{"compound": "trigonal VTa2Si3C6", "space_group": "No. 156", "method": "AM05", "N(E) within ~0.4 eV of EF [states/eV per atom]": 0.393}